Simulation summary

Formula, Space group, Functional, Result, lab value
triclinic Y4Zr3O12, #1, DFT (r2SCAN), gap slope with pressure 7.2 meV/GPa; calculated gap slope with log volume -1.26 eV; calculated least direct gap slope with log volume -2.87 eV; hydrostatic bulk modulus 174 GPa, -
tetragonal Mg2Ni5GeB2, #127, DFT (r2SCAN), "electrons per atom (filled shells, Ni 3d) 8.9; band centre from the Fermi level (filled shells, Ni 3d) -2.52 eV; electrons per atom (filled shells, Ge 4s) 1.5; band centre from the Fermi level (filled shells, Ge 4s) -9.72 eV; electrons per atom (filled shells, Ge 4p) 3.3; band centre from the Fermi level (filled shells, Ge 4p) -4.42 eV", -
orthorhombic V3Ag, #65, DFT (r2SCAN), mean Bader basin volume (V) 13.2 Å³; mean Bader basin volume (Ag) 17.8 Å³, -
Cs2La2HfSe6, C2/m, r2SCAN + SOC, r2SCAN gap with the coupling 2.12 eV, -
tetragonal CsBaUO4, #107, r2SCAN+U, electron density of states mass 3.9 m_e; effective density of conduction states at 300 K 1.9e+20 per cm³; distance to the next conduction band of its spin 0.00 eV; hole density of states mass 32 m_e; effective density of valence states at 300 K 4.6e+21 per cm³; distance to the next valence band of its spin 1.07 eV, -
tetragonal V2Rh9Cu, #123, DFT (r2SCAN), mean Bader basin volume (V) 8.9 Å³; mean Bader basin volume (Rh) 14.7 Å³; mean Bader basin volume (Cu) 10.7 Å³, -
orthorhombic CsPbBr3, Pnma, r2SCAN+rVV10, elastic constant (C11) 25.7 GPa; elastic constant (C12) 16.5 GPa; elastic constant (C13) 12.4 GPa; elastic constant (C22) 30.1 GPa; elastic constant (C23) 12.9 GPa; elastic constant (C33) 29.5 GPa, -
tetragonal Sc2FeSnC, #123, DFT (r2SCAN), bulk modulus 111 GPa, -
Y2ScSb3, C2/m, r2SCAN+rVV10, plasma frequency 2.41 eV; rms Fermi velocity 7.16 ×10⁵ m/s; resistivity times mean free path 61.8 ×10⁻¹⁶ Ω m²; lowest plasma frequency 2.37 eV; highest plasma frequency 2.44 eV; resistivity times mean free path along best axis 60.6 ×10⁻¹⁶ Ω m², -
monoclinic C8H12O2, #14, r2SCAN+rVV10 shifted to the HSE06 gap, refractive index at 589 nm (at 11° from a) 1.62; refractive index at 589 nm (at 31° from c) 1.65; refractive index at 589 nm (along b) 1.65, -
Cs6O2BrCl, R3, r2SCAN+rVV10, nearest neighbours (Cs–O) 2.80 Å; nearest neighbours (Cs–Cl) 3.46 Å; nearest neighbours (Cs–Br) 3.58 Å, -
monoclinic K4Ti4OBr12, #12, r2SCAN+U+rVV10, nearest neighbours (Ti–O) 2.04 Å; nearest neighbours (Ti–Br) 2.60 Å; nearest neighbours (K–Br) 3.26 Å, -
triclinic C10H16N2O8, #2, r2SCAN + SOC, valence spin splitting 0.00 meV; valence spin splitting coefficient α 0.00 eV Å; conduction spin splitting 0.00 meV; conduction spin splitting coefficient α 0.00 eV Å, -
Mg4Ag3Au2, C2/m, DFT (r2SCAN), resistivity times mean free path along worst axis 12.0 ×10⁻¹⁶ Ω m², -
CaMg2, I4/mmm, DFT (r2SCAN), interband ε2 (0.5 eV) 38; interband ε2 (0.75 eV) 29; interband ε2 (1 eV) 42; interband ε2 (1.25 eV) 25; interband ε2 (1.5 eV) 23; interband ε2 (2 eV) 12, -
ZnMoO4, P21/c, hybrid DFT (HSE06), calculated least direct gap 4.90 eV; calculated band gap with spin-orbit coupling 4.85 eV, "ZnMoO4 (wolframite, P2/c): band gap 3.22 eV"
monoclinic Y2NiGeO6, #14, r2SCAN+U, energy above hull 0.0 meV/atom; density 6.15 g/cm³, -
trigonal LiTlPaCl6, #163, r2SCAN+rVV10, field gradient Vzz (Cl) -2.87 ×10²¹ V/m²; field gradient's asymmetry (Cl) 0.97; quadrupole coupling size (Cl) 5.66 MHz; highest NQR line (Cl) 3.25 MHz, -
tetragonal Ba8Bi4O17, #107, DFT (r2SCAN), mean Bader charge (Ba) 1.58 e; mean Bader charge (Bi) 2.35 e; mean Bader charge (O) -1.29 e, -
orthorhombic Sr5As2OSe, #36, r2SCAN+rVV10, bulk over shear modulus 1.88; longitudinal sound speed 3.96 km/s; transverse sound speed 2.21 km/s; mean sound speed 2.46 km/s; Debye temperature 240 K; minimum lattice thermal conductivity 0.50 W/(m K), -
rhombohedral La2ZnIrO6, #148, hybrid DFT (HSE06), calculated least direct gap 1.43 eV, -
orthorhombic SrYPd2In4, #38, DFT (r2SCAN), absorption of a small sphere in water (400 to 700 nm) 17 μm²/μm³; absorption of a small sphere in water (700 to 1350 nm) 6.3 μm²/μm³, -
Cs2(AsF6)F2, C2/m, r2SCAN shifted to the HSE06 gap, refractive index at long wavelengths 1.40; electronic permittivity 1.95; refractive index at 589 nm 1.41; birefringence at long wavelengths 0.115; birefringence at 589 nm 0.136; Abbe number 43, -
AgZn5, Amm2, DFT (r2SCAN), mean Bader charge (Ag) -0.32 e; mean Bader charge (Zn) 0.06 e, -